DFT results

Q: What does RPBE on r²SCAN geometries give for Ta on Ru's site in amorphous Ru50Ta50 (mean over sites) (remark: the same calculation in r2SCAN missed its lab check; a learned potential made the glass; only 1 site gave a value; sites were chosen for an easy hop of the host's atom)?
A: The Q − Q$_{self}$ for the vacancy hop, with Ru as the self-diffusing atom (barrier difference less binding) is -0.27 eV.

Q: What does r2SCAN give for substitutional potassium on an ruthenium site in a-Ru$_{70}$Ta$_{30}$ (mean over sites) (remark: this method missed its lab check; a learned potential made the glass; some hops differ from the host atom's; only 1 site gave a value; sites were chosen for an easy hop of the host's atom)?
A: The Q − Q$_{self}$ for the vacancy hop, with Ru as the self-diffusing atom (barrier difference less binding) is -3.22 eV.

Task: estimate the r2SCAN result for substitutional boron on an ruthenium site in a-Ru$_{50}$Ti$_{50}$ (mean over sites) (remark: this method missed its lab check; a learned potential made the glass; only 1 site gave a value; sites were chosen for an easy hop of the host's atom).
Answer: Q − Q$_{self}$ for the vacancy hop, with Ru as the self-diffusing atom (barrier difference less binding) 0.22 eV

Q: What does RPBE on r²SCAN geometries give for substitutional boron on an ruthenium site in a-Ru$_{72}$B$_{28}$ (mean over sites) (remark: the same calculation in r2SCAN missed its lab check; a learned potential made the glass; some hops differ from the host atom's; only 2 sites gave a value; sites were chosen for an easy hop of the host's atom)?
A: The Q − Q$_{self}$ for the vacancy hop, with Ru as the self-diffusing atom (barrier difference less binding) is 0.61 eV.